{"formula": "chlorinated m-HfO2(-111) with 2.3 terminal Cl and 6.9 bridging Cl per nm²", "case": "recoil ejection of O from the surface, outward normal impulse on the oxygen atom, bound to the surface via 4 hafnium neighbors and recessed 3.14 Å from the highest atom, 1.31 nm² simulation cell at 0 K", "xc": "r2SCAN", "remark": "not checked against measurements", "frozen-atom removal energy (to take neutral O far away with every atom frozen) [eV]": 9.54}
{"formula": "initially adsorbate-free Al(110) slab with Br added at an areal density of 1.1 nm⁻²", "case": "recoil ejection of Br from the surface, topmost Br, bonded to 1 surface Al atom, initial velocity along the outward normal, 0.90 nm² supercell, T = 0 K", "xc": "RPBE on r2SCAN geometries", "remark": "the same calculation in r2SCAN missed its lab check on differences between elements' cohesive energies", "frozen-atom removal energy (to take neutral Br far away with every atom frozen) [eV]": 3.00}
{"formula": "Ge(100)-(2×1):SH,H (one SH and one H per dimer, same-side SH ordering along the row)", "case": "recoil ejection of H from the surface, topmost H, bonded to 1 surface S atom, initial velocity along the outward normal, 1.28 nm² supercell, T = 0 K", "xc": "r2SCAN+rVV10 on r2SCAN geometries", "remark": "the same calculation in r2SCAN missed its lab check on differences between elements' cohesive energies", "frozen-atom removal energy (to take neutral H far away with every atom frozen) [eV]": 3.71}